First-principles data

formula, space group, measured, functional, enthalpy of formation [eV per atom]
LiPuF4, I41/a, -, DFT-r2SCAN, -3.81
monoclinic Pd4Pt3In, C2/m, -, DFT-r2SCAN, -0.24
tetragonal MoPd12Ga3, P4/mmm, -, DFT-r2SCAN, -0.37
monoclinic Al2Si2O5(OH)4, Cc, formation enthalpy = -2.51 eV/atom (dickite), r²SCAN+rVV10, -2.46
tetragonal LaAg8Ga4, I4/mmm, -, DFT-r2SCAN, -0.17
hexagonal La3Ni13B2, P6/mmm, -, DFT-r2SCAN, -0.33
orthorhombic Y6Ag5Sb, Immm, -, DFT-r2SCAN, -0.45
orthorhombic terbium borate, Ama2, -, DFT-r2SCAN, -3.30
hexagonal ZrMn6Ge5Sb, P-6m2, -, DFT-r2SCAN, -0.23
orthorhombic La3RuN, Pnma, -, DFT-r2SCAN, -0.79
YZrTe4, P2/m, -, r²SCAN+rVV10, -1.14
orthorhombic LaAu3Bi, Cmcm, -, DFT-r2SCAN, -0.55